Computed values

the reaction CCHCHCHCC* → CCHCHCHC* + C* on Ru(0001)
functional: optB88-vdW//rev-vdW-DF2
remark: the same calculation in rev-vdW-DF2 missed its lab check
E_TS − E_IS, with the adsorbed reactant as initial state: 0.81 eV